Simulation summary

## Cd substitutional at the W site of freestanding single-layer 2H-WSe2
dielectric-dependent range-separated hybrid r2SCAN results
remark: such values missed their lab check
charge-state transition level (−/2−) referenced to the VBM: 2.42 eV
charge-state transition level (−/2−) under the CBM: 0.15 eV
(-1/-2) transition level referenced to vacuum: -3.34 eV

## acetic acid adsorbed on bare amorphous InGaZnO4, coverage 0.86 per nm², reacted: split into C2H3O2 (on In and Zn) and H (on O), 1 O-H bond opened
RPBE-D3//r2SCAN+rVV10 results
remark: not checked against measurements; one small patch, and a learned potential made the glass; other products may be lower
ΔE_ads, reactive, from the gas phase (exothermic < 0): -1.86 eV

## H interstitial in 3:1:1 (In:Ga:Zn) amorphous In-Ga-Zn oxide, charge +1, as a hydroxyl whose O is bonded to Zn at 2.11 Å, In at 2.26 Å, In at 2.28 Å, with the next O 2.07 Å from H
r²SCAN results
remark: a learned potential made the glass; this method's wavenumbers just missed their lab check
calculated harmonic O-H stretch frequency: 3515 cm⁻¹
oxygen–hydrogen bond length: 0.977 Å
net Bader charge of H: 0.60 e

## tetragonal (P42/nmc) HfO2 with C on 3.12% of the cation sites, stress-free, one quasi-random Hf31CO64 cell
HSE results
remark: not checked against measurements; the tetragonal cell is distorted, and is tetragonal only on average
mean optical dielectric constant: 4.35

## MgO, diffusion of interstitial Ag, path: the lowest for long-range travel, charge +1
GGA-PBEsol results
remark: a rival form or path lies close; not checked against measurements
activation volume for migration (positive when the barrier increases with pressure): 0.0 Å3
lowest slope of migration energy vs. tensile biaxial strain in the (001) plane among hop orientations: -274 meV/%
maximum ∂Em/∂ε_biax over orientations, (001) plane, tensile strain positive: 136 meV/%
(∂Em/∂ε)_min over orientations, uniaxial stress along [110], tension positive: -160 meV/%
max. dE_m/dε over orientations (uniaxial stress ∥ [110], tensile ε > 0): 64 meV/%

## bare tungsten(110), reaction HfCp(NMe2)3 → C11H22HfN3* + H* (by C-H scission; HfCp(NMe2)3 = (cyclopentadienyl)tris(dimethylamido)hafnium) at a full inhibitor layer of C6H6 (bound by C6H6 → C6H5* + ½ H2; 2.7 per nm²), less one molecule per cell,, 1.48 nm² cell, gas at 10 Pa
transition-state theory on rev-vdW-DF2//r2SCAN+rVV10 results
remark: not checked against measurements; assumes that the H is carried off; with estimated vibrations
log10 of the net turnover frequency in s⁻¹ at 150 °C, neglecting competing reactions: -2.0
log10 of the net turnover frequency in s⁻¹ at 250 °C, neglecting competing reactions: -1.2
log10 of the net turnover frequency in s⁻¹ at 350 °C, neglecting competing reactions: -2.1

## (2×1)-reconstructed Si0.5Ge0.5(100) with each dimer atom capped by a single H, Cl atom (in ClOS; bonded to S) of reacted SOCl2 (split into ClOS (on Si) and Cl (on Ge)), coverage 0.82 per nm²
PBEsol ΔSCF on r2SCAN+rVV10 geometries results
remark: its lab check passed, but had no case like this; one random arrangement of the alloy; other products may be lower; less sure, as electrons probably drifted into a level that the hole pulls down
chlorine 2p3/2 ionisation energy referred to the adsorbate-free surface's vacuum level after calibration against a single measured line: 204.23 eV

## Ru(0001), with a quarter layer of O in hcp hollows (2×2), C atom (bonded to 3 H and N; C-N 1.42 Å; one of 2 alike) of intact adsorbed ZrCp(NMe2)3, coverage 0.99 per nm²
r2SCAN on r2SCAN+rVV10 geometries results
ground-state Bader charge of C: 0.37 e
Bader charge of C with the core hole (hole charge included): -0.74 e
adsorbate's uptake of Bader electrons in response to core ionisation (overstates the charge transfer): 0.53

## tetragonal (P42/nmc) phase of ZrO2 doped with Be on 3.12% of cation sites, with 1.56% of the O sites vacant for charge compensation, clamped to the polar phase's (001) plane at -2% biaxial strain, in its own lowest orientation, one quasi-random Zr31BeO63 cell
LDA results
remark: not checked against measurements
pseudocubic short-axis length: 4.934 Å
intermediate pseudocubic lattice parameter: 5.055 Å
pseudocubic long-axis length: 5.104 Å

## amorphous oxide with a metal composition of In:Ga:Zn = 1:3:2, Ga atom (neighbours O at 1.83, 1.85, 1.85 and 1.88 Å; nearest metal Ga at 2.81 Å; 2.61 Å from the defect) at interstitial H (charge 0; as H on metal; nearest metals Zn at 1.8 Å, Ga at 2.4 Å, Ga at 2.6 Å, Ga at 3.1 Å and Ga at 3.3 Å)
HSE06 on r2SCAN geometries results
remark: a learned potential made the glass; this form is never the stable one in HSE06
s-orbital spin population in the atom's PAW sphere: -0.001 electrons
p-orbital spin population in the atom's PAW sphere: -0.002 electrons
on-site d spin population (PAW sphere): 0.000 electrons

## AlSb, H interstitial defect, in the growth that favours it most, with chemical potentials relative to the elements of -0.71 eV for H
r2SCAN+rVV10 with HSE06 band edges results
remark: not checked against measurements
formation energy at the VBM for charge state +1: 1.33 eV
formation energy at the VBM for charge state 0: 2.49 eV
formation energy at the VBM for charge state -1: 2.65 eV
defect formation energy at mid-gap: 1.77 eV

## corundum (Al2O3), Ag on the Al site, charge -2, Ag relaxed off the site, no free-carrier scattering, averaged over directions
PBEsol (partly with r2SCAN force constants) + T-matrix and Boltzmann transport results
remark: the same calculation in r2SCAN missed its lab check on dopants that give free carriers; the defect's scattering is probably a little low; may not be converged in the phonon mesh
defect concentration for a 10% reduction in lattice thermal conductivity at 300 K: 1.5e+19 cm^-3
defect concentration for a 50% reduction in lattice thermal conductivity at 300 K: 2.4e+20 cm^-3

## MoF2(ads) → MoF(ads) + F(ads) on Mo(110) at a C precoverage of 10.7 nm⁻², 1.12 nm² cell
optB88-vdW//rev-vdW-DF2 results
remark: the same calculation in rev-vdW-DF2 missed its lab check on clean surfaces' barriers; the surface itself rearranges; the layer rearranges into a lower form than its reference; the layer has a lower arrangement that the search missed; the layer rearranges into a higher form than its reference, and a lower one may exist; may include a further rebuilding of the surface; the saddle is mainly another motion than the bond's breaking
reverse reaction barrier with respect to separately adsorbed products: 0.08 eV

## La-substituted polar orthorhombic Hf0.5Zr0.5O2 with La on 6.25% of cation sites, having compensating vacancies on 1.56% and uncompensated vacancies on 3.12% of its O sites, stress-free, one quasi-random Hf15Zr15La2O61 cell, single domain, axis 1 the long one and 3 along the polarization as counted from fluorite
GGA-PBEsol results
remark: not checked against measurements; the gap is narrow, which makes responses unsure
elastic stiffness constant C11: 338 GPa
elastic stiffness constant C22: 345 GPa
elastic stiffness constant C33: 331 GPa
elastic stiffness constant C23: 117 GPa
elastic stiffness constant C13: 110 GPa
elastic stiffness constant C12: 138 GPa

## Σ19 (116)[1-10] symmetric tilt grain boundary in fcc Al
PBEsol + Landauer transport results
remark: the same calculation in r2SCAN missed its lab check; a lower structure may exist
ASR (area-specific resistance): 0.295 fΩ m²
mean probability of electron backscattering at the interface: 31.1 %
Landauer conductance per unit area: 1.056 ×10¹⁵ S/m²

## dissociative electron ionisation of an isolated HfCl2(NH2) molecule into HfCl2⁺, neutral NH2 and 2 outgoing electrons
PBE0-D3(BJ)//ωB97X-D3(BJ) results
remark: not checked against measurements
reaction threshold energy from thermochemistry at 0 K: 11.97 eV

## silanol-terminated SiO2 (α-cristobalite, (101) face) with 4.9 single ≡Si–OH sites per nm², C atom (in C8H23HfN4; bonded to 3 H and C; one of 2 alike) of the adsorbed product of the step O-Hf(NEtMe)3* + Me2NNH2 → O-Hf(NEtMe)2(NHNMe2)* + HNEtMe (earlier: Hf(NEtMe)4 binds at O-H and loses NEtMe as HNEtMe), coverage 0.61 per nm²
r2SCAN on r2SCAN+rVV10 geometries results
remark: the product may have lower forms
ground-state Bader charge of C: 0.04 e
Bader charge of C with the core hole (hole charge included): -1.08 e
adsorbate's uptake of Bader electrons in response to core ionisation (overstates the charge transfer): 0.05
spread of initial-state C 1s binding-energy shifts over like sites (maximum minus minimum): 0.12 eV

## dissociative electron ionisation of an isolated TiClBr molecule into TiCl⁺, atomic bromine and 2 outgoing electrons
CCSD(T)//ωB97X-D3(BJ) results
remark: not checked against measurements
reaction threshold energy from thermochemistry at 0 K: 11.50 eV

## Ge:Hf0.5Zr0.5O2, monoclinic P21/c, with Ge on 6.25% of cation sites and uncompensated V_O on 3.12% of O sites, stress-free, one quasi-random Hf15Zr15Ge2O62 cell
r2SCAN+rVV10 results
mean BEC of Ge: 2.90 e
mean BEC of Hf: 5.19 e
mean BEC of Zr: 5.26 e
mean BEC of O: -2.62 e

## clean m-HfO2(001), etch step *HfF2 + HF(g) → *HfF2-F + H (on 1 O) (HF splitting its H-F bond; once the site has reacted with 2 HF), 1.06 nm² cell
rev-vdW-DF2//r2SCAN+rVV10 results
remark: not checked against measurements; other bonds change too; the surface is metastable, as it has a lower form
ΔE_rxn for the same dissociation from isolated reactants to the lowest-energy product located (not necessarily the bonding shown in the equation): -1.40 eV

## 5-layer stack of WS2 in AbA BcB CaC AbA CaC stacking, sites lettered from the bottom, anions in capitals
r2SCAN+rVV10 results
remark: not checked against measurements
energy of the valence band top at the Gamma point measured from the vacuum level above: -5.314 eV
layer-resolved VBM weight (layer 1, numbered bottom to top): 2 %
layer-resolved VBM weight (layer 2, numbered bottom to top): 13 %
layer-resolved VBM weight (layer 3, numbered bottom to top): 36 %
layer-resolved VBM weight (layer 4, numbered bottom to top): 40 %
layer-resolved VBM weight (layer 5, numbered bottom to top): 10 %

## am-Ga2O3, Ga atom (neighbours O at 1.79, 1.84, 1.87 and 1.87 Å; nearest metal Ga at 2.75 Å; 2.57 Å from the defect) at interstitial H (charge 0; as unbonded H; nearest metals Ga at 2.6 Å, Ga at 2.9 Å, Ga at 2.9 Å, Ga at 2.9 Å and Ga at 3.0 Å)
LAK on r2SCAN geometries results
remark: a learned potential made the glass; the structure isn't a minimum in HSE06; this form is never the stable one in HSE06
s-orbital spin population in the atom's PAW sphere: -0.002 electrons
p-orbital spin population in the atom's PAW sphere: -0.003 electrons
on-site d spin population (PAW sphere): 0.002 electrons

## a-TiO2 with a surface OH coverage of 4.1 per nm², inhibitor layer of bis(dimethylamino)dimethylsilane (bound by SiMe2(NMe2)2 + H* → SiC4H12N* + C2H7N), 1.46 nm² cell
ωB97M-V//r2SCAN+rVV10 results
remark: r2SCAN+rVV10 missed its lab check on layers' densities and losses; one patch of a glass that a learned potential made
saturated surface coverage, with filling stopped when sites run out or the energy gain per further molecule is more than 0.6 eV below that of the first: 2.0 molecules per nm²

## rutile-structured TiO2 with Er-for-Ti and F-for-O substitutions (1 and 1, respectively, per 8-f.u. supercell), lowest arrangement found, stress-free, space group Cm, the ideal rutile cell's axes a ≤ b
LDA results
remark: the same calculation in r2SCAN+rVV10 missed its lab check; the cell is polar, so this may be a frozen ferroelectric's response; undoped rutile TiO2 comes out much too soft
soft phonon frequency for polarization along a: 38 cm⁻¹
ω_soft (E ∥ b): 38 cm⁻¹
polar soft-mode frequency ωSM along c: 123 cm⁻¹
relative weight of the soft mode in the phonon part of the permittivity (E ∥ a): 0.49
soft-mode share of the b-axis lattice permittivity: 0.49
relative weight of the soft mode in the phonon part of the permittivity (E ∥ c): 0.12

## NiAl (Pm-3m), B trapped at a vacancy of Al, B next to 8 Ni and 6 Al
r2SCAN+rVV10 on rescaled r2SCAN geometries results
remark: not checked against measurements; the lone vacancy reconstructs, with one Ni atom moved from its own site to a site of Al
interstitial B–vacancy binding energy without zero-point correction (positive = attractive): 3.00 eV
energy released when the vacancy captures an interstitial B atom (positive if exothermic, with r²SCAN zero-point correction): 3.09 eV

## beta-Si3N4, C on the N site neighboring P on the Si site, charge 0, on the N site with 3 Si at 1.73 to 1.74 Å, atom: N with 1 P at 1.69 Å and 2 Si at 1.76 to 1.78 Å, 1.7 Å from the defect
PBEsol ΔSCF on r2SCAN geometries results
remark: such values missed their lab check
N 1s core-level shift relative to the same site in the perfect crystal: 0.60 eV
N 1s BE shift referenced to the mean over N sites in the pristine host: 0.69 eV

## tetragonal (P42/nmc) phase of ZrO2 doped with Dy on 12.5% of cation sites, with 3.12% of the O sites vacant for charge compensation, stress-free, one quasi-random Zr28Dy4O62 cell
r²SCAN results
remark: not checked against measurements
pseudocubic short-axis length: 5.143 Å
intermediate pseudocubic lattice parameter: 5.144 Å
pseudocubic long-axis length: 5.177 Å

## SiMe4 adsorbed on fluorinated monoclinic ZrO2(-111), with 18.0 F per nm², coverage 0.75 per nm², intact
RPBE-D3//r2SCAN+rVV10 results
remark: not checked against measurements; the surface is metastable, as it has a lower form
adsorption energy E_ads (negative = exothermic): -0.35 eV

## gas-phase reaction Se(NMe2)2 + H2O → Se(NMe2)(OH) + HNMe2
PBE0-D3(BJ)//ωB97M-V results
remark: not checked against measurements; the barrier from the reactants' complex may be much higher
one-step activation enthalpy at 298 K relative to the separated reactants: 133.1 kJ mol⁻¹

## dissociative electron ionisation of an isolated FeF(CO)2 molecule into FeF(CO)⁺, neutral CO and 2 outgoing electrons
CCSD(T)//ωB97X-D3(BJ) results
remark: not checked against measurements; a ground state's spin is unsure; spin-contaminated
reaction threshold energy from thermochemistry at 0 K: 8.60 eV

## GaN, Ga monovacancy, charge 0, spin 3/2, about C3v symmetry, nucleus: Ga with 4 N at 1.92 to 1.95 Å, 1.92 Å from the atom with the most spin, mean of 3 alike
r2SCAN on HSE06 geometries results
⁶⁹Ga quadrupole coupling constant: -6.99 MHz
Voronoi spin population of the atom: -0.004 electrons

## Si(100)-(2×1) surface with every surface dimer terminated by one H per atom, etch step H2O2(g) → H2O (near the surface, with no covalent bond to it) + O (on its neighbour Si and the site's own Si), with the surface's Si-Si (the named bond) parted (the first reaction of H2O2 near the Si-Si back bond of (*Si)SiF3; once the site has reacted with 2 HF), 1.18 nm² cell
HSE06-D3(BJ)//r2SCAN+rVV10 with a CCSD(T) cluster correction results
remark: not checked against measurements
adsorption energy before reaction (negative if bound): -0.30 eV
reaction energy relative to the separated reactants: -5.87 eV